Calculated properties

gaseous ReO3Br⁺, doublet, cation of: bromotrioxorhenium; ωB97X-D3(BJ); largest O-Re-O angle: 110 degrees